Calculated properties

formula & symmetry & case & functional & remark & result \\
\hline
TiTaC & Imma & (110) surface, 6.5 Å film & r2SCAN meta-GGA & - & DOS within ~0.2 eV of E_F 0.569 states/eV per atom \\
ZrWC2 & P-6m2 & (11-20) surface, 9.3 Å film & r2SCAN meta-GGA & - & DOS within ~0.2 eV of E_F 0.427 states/eV per atom \\
In5N2As3 & #160 & - & r2SCAN meta-GGA & - & DOS within ~0.2 eV of E_F 0.128 states/eV per atom \\
BiMn(10-10) surface & #194 & 11.2 Å thick & DFT (PBE) & - & DOS within ~0.2 eV of E_F 0.514 states/eV per atom; spin polarisation in the vicinity of the Fermi level -1.31 %; maximum atom-resolved spin moment 3.542 μB \\
MoTi3N2(010) surface & #44 & 8.3 Å thick & optB86b-vdW & - & DOS within ~0.2 eV of E_F 0.880 states/eV per atom \\
MoTiS4 & #6 & 2D sheet, 2L & PBE+D3(BJ) & - & DOS within ~0.2 eV of E_F 0.549 states/eV per atom \\
ordered Ta0.5Nb0.5C(110) surface & #123 & 6.7 Å thick & WC & - & DOS within ~0.2 eV of E_F 0.407 states/eV per atom \\
ordered Hf0.5Ti0.5GeSi(100) surface & #5 & 4.3 Å thick & DFT (PBEsol) & - & DOS within ~0.2 eV of E_F 0.621 states/eV per atom \\
MgMnGe & - & (001) film, about 13 Å thick, with Ga for the outermost Mg & DFT (PBEsol) & doubtful & DOS within ~0.2 eV of E_F 0.580 states/eV per atom; spin polarisation in the vicinity of the Fermi level -12.61 % \\
Fe2CaPAs & #107 & - & DFT-LDA & - & DOS within ~0.2 eV of E_F 0.439 states/eV per atom \\
VTiS4 & #10 & 2D sheet, layer number N = 1 & DFT-LDA & - & DOS within ~0.2 eV of E_F 0.590 states/eV per atom \\
alpha-WSi2(101) surface & - & 6.0 Å thick & DFT (PBEsol) & - & DOS within ~0.2 eV of E_F 0.659 states/eV per atom \\